Compound; Space group; System; Method; Density of states within about 0.4 eV of the Fermi energy [states/eV per atom]
Y8PSe4S3; R-3m; neutral Y vacancy (next to 3 S and 3 Se), 32-atom cell; HSE12s; 0.309
NbTa4Hf3C8; P2/m; neutral C-site vacancy (next to 3 Hf and 3 Ta), 32-atom cell; r²SCAN; 0.295
InRhIrZr; I-4m2; neutral Ir-site vacancy, 32-atom cell; HSE06; 0.269
RuTi6Si11; P1; middle pair; MS-PBEl; 0.459